First-principles data

formula & space group & system & functional & energy of substitution [eV] \\
\hline
WV$_2$IrO$_8$ & Imm2, orthorhombic & Sc$_{\mathrm{V}}$ center (site 2 of 2), 1 in 6 & HSE & -1.93 \\
SrCa$_2$Cu$_2$ & P4/mbm, tetragonal & Na$_{\mathrm{Sr}}$ center, 1 in 6 & r2SCAN+D4 & 0.15 \\